DFT results

a-In–Ga–Zn–O with cation ratio In:Ga:Zn = 2:1:2, O atom (bonded to 1 In, 1 Ga and 2 Zn; 3.94 Å from the defect) at two interstitial H from a split H2 (charge 0; as one H on metal and a hydroxyl; the metals nearest to either H are Zn at 1.6 Å, In at 2.7 Å, In at 2.8 Å, Zn at 2.8 Å and In at 3.1 Å); LAK on r2SCAN geometries (remark: such values missed their lab check; a learned potential made the glass; the sign means little, as η is near 1); oxygen-17 quadrupolar coupling C_Q 2.68 MHz
wurtzite BeO [P63mc, no. 186], interstitial He atom (He_i), in the lowest-energy configuration along its migration path; r²SCAN (remark: not checked against measurements); relaxation volume in charge state 0 4.3 Å^3
silicon (100)-(2×1) with a single fluorine on each dimer atom, etch step (*Si)2(*SiF)SiF + HF(g) → (*Si)2SiF2 + *SiHF (HF breaking the Si-Si dimer bond), cell area 1.18 nm²; ωB97M-V//r2SCAN+rVV10 (remark: not checked against measurements); pre-reaction adsorption energy, negative for a bound state -0.41 eV
a-In–Ga–Zn–O with cation ratio In:Ga:Zn = 2:1:3, O atom (bonded to 1 In, 1 Ga and 1 Zn; to 2 In, 1 Ga and 1 Zn without the defect; 2.39 Å from the defect) at an O vacancy (charge +2; the missing O was bonded to 2 In and 1 Zn; nearest metals Zn at 2.3 Å, In at 2.3 Å, In at 2.8 Å, In at 3.1 Å and In at 3.2 Å); r²SCAN (remark: such values missed their lab check; a learned potential made the glass); oxygen-17 quadrupolar coupling C_Q 4.74 MHz; asymmetry η_Q of the quadrupole coupling tensor 0.74
otherwise bare Si0.5Ge0.5(001)-2×1 surface, biaxially strained by −2.0% to match the in-plane lattice of Si, reaction GeH2* → GeH* + H* (decomposition of an adsorbed fragment; the group's H moves to a surface Si atom that is two bonds from its site) bridging the two atoms of one dimer (Si and Si), surface supercell of 2.36 nm²; r2SCAN+rVV10 (remark: one random arrangement of the alloy); lower bound on the imaginary frequency of the transition state 770 cm⁻¹
β-Si3N4 [P63/m], Mg on Si's site next to Ti on Si's site, charge -1, spin 1/2, about C1 symmetry, nucleus: N with 3 Si at 1.74 to 1.76 Å, 2.86 Å from the atom with the most spin; HSE; p contribution to the site's PAW-sphere spin magnetisation 0.056 electrons
Cl-terminated α-cristobalite SiO2(101) (4.9 Cl nm⁻²), etch step (*O)2SiCl2 + Cl2(g) → (*O)SiCl3 + *OCl (Cl2 breaking the Si-O back bond; once the site has reacted with 1 HCl), in-plane cell area of 1.63 nm²; rev-vdW-DF2//r2SCAN+rVV10 (remark: r2SCAN+rVV10 missed its lab check on barriers; a lower path may exist); activation energy from the adsorbed state 2.42 eV; energy of the transition state with respect to the infinitely separated reactants 2.15 eV; reverse activation barrier 0.96 eV; overall energy barrier (largest rise from any state to a later one) 2.42 eV
reaction Ir(CH2CH)(acac)* → Ir(acac)* + CH2CH* on Ir(100), acac: acetylacetonate; RPBE//rev-vdW-DF2 (remark: this method puts whole depositions too far uphill); surface reaction energy ΔE, each adsorbate in its own cell -0.10 eV
polar orthorhombic (Pca21) ZrO2 with Ga on 12.5% of the cation sites and compensating vacancies on 3.12% of the O sites, clamped to the polar phase's (001) plane at -2% biaxial strain, in its own lowest orientation, one quasi-random Zr28Ga4O62 cell; r2SCAN+rVV10; ECN of Ga 5.1; average bond length of Ga 1.959 Å; ECN of Zr 6.3; average bond length of Zr 2.128 Å; ECN of O 3.2; average bond length of O 2.105 Å
hydroxylated rutile SnO2 (110) surface with terminal and bridging OH densities of 4.7 and 4.7 nm⁻² respectively, reaction O-SnCl3* + H2O → O-SnCl2(OH)* + HCl (co-reactant's ligand exchange; following O-H* + SnCl4 → O-SnCl3* + HCl; the grafted Sn is bonded to one O and one OH of the surface), surface supercell of 1.29 nm²; transition-state theory on rev-vdW-DF2//r2SCAN+rVV10 (remark: r2SCAN+rVV10 missed its lab check on barriers; sensitive to the slab's thickness; the products lie above the transition state); log10 k_ads→TS (k in s⁻¹) at 300 °C 5.3; log10 k_ads→TS (k in s⁻¹) at 400 °C 6.4
wurtzite ZnO, pair made of Ag at the Zn position and Sn at the Zn position (Ag_Zn–Sn_Zn), lowest-energy configuration for each charge state; HSE (remark: not checked against measurements); relaxation volume of the defect with charge +2, electron chemical potential at the VBM 19.8 Å^3; defect relaxation volume in charge state +2 at E_F = E_CBM 25.0 Å^3; sensitivity of the defect formation energy to biaxial tensile strain in the (001) plane, charge state +2, electron chemical potential at the VBM -258 meV/%; lowest slope of formation energy vs. tensile strain among defect orientations, uniaxial stress along [100], charge +2, Fermi level at the valence band maximum -108 meV/%; upper limit over orientations of the formation energy vs. tensile strain slope, uniaxial stress along [100], charge +2, Fermi energy at the valence band edge -52 meV/%
amorphous In-Ga-Zn oxide (In:Ga:Zn = 5:1:6), Zn atom (bonded to 4 O at 1.94 to 2.07 Å), defect-free, quenched sample 7; r2SCAN with semicore states (remark: such values missed their lab check; a learned potential made the glass); ⁶⁷Zn NQCC (C_Q) 28.1 MHz
hydroxylated monoclinic ZrO2 (001) facet with 7.5 μ-OH groups per nm², O atom (in C5H7O2; bonded to C; accepting 2 H bonds from O) of reacted acetylacetone (enol) (split into C5H7O2 (on Zr) and H (on O)), adsorbed at an areal density of 0.93/nm²; r2SCAN+rVV10 (remark: other products may be lower); d(O–C) 1.26 Å; shortest d(H···A) of the accepted O–H···A hydrogen bonds 1.60 Å; height relative to the topmost heavy atom of the surface before adsorption 2.1 Å
wurtzite GaN, interstitial Au atom (Au_i), charge 0, spin 1/2, about C1 symmetry, nucleus: Au with 2 N at 1.99 to 2.04 Å and 5 Ga at 2.29 to 2.69 Å, part of the defect, 2.29 Å from the atom with the most spin; PBEsol on HSE06 geometries; spin density integrated over the atom's Voronoi cell 0.015 electrons
4H-SiC, pair made of As at the Si position and Cl at the C position (As_Si–Cl_C), hk configuration, Si(h) and C(k) sites, total magnetic moment 1 μ_B for q = +3 and 0 μ_B for q = +2; DD-r2SCAN (remark: the pair isn't bound at some charges; other motions may carry the capture; such barriers missed their lab check, and real ones can be far lower); Marcus barrier for electron capture in charge state +3 1.66 eV
Zr diffusion in fcc Rh (bulk); GGA-PBEsol (remark: the same calculation in r2SCAN missed its lab check); Q (formation + migration) 3.80 eV